DFT results

At the PBEsol on HSE06 geometries level, an Os substitutional on Al in wurtzite AlN (#186) (charge 0, spin 1/2, about Cs symmetry, nucleus: Al with 4 N at 1.86 to 1.89 Å, 3.12 Å from the atom with the most spin, mean of 2 alike) shows a quadrupole coupling constant C_Q(²⁷Al) of -2.17 MHz and a net unpaired spin inside the atomic Voronoi polyhedron of 0.014 electrons.

At the PBEsol on HSE06 geometries level, a defect pair of a Cl substitutional on O and a Zn substitutional on Al in α-Al2O3 (#167) (charge +1, spin 1/2, about C1 symmetry, nucleus: Al with 5 O at 1.78 to 2.03 Å and 1 Cl at 2.25 Å, 2.03 Å from the atom with the most spin) (remark: the sign means little, as η is near 1) shows a quadrupole coupling constant C_Q(²⁷Al) of 4.58 MHz.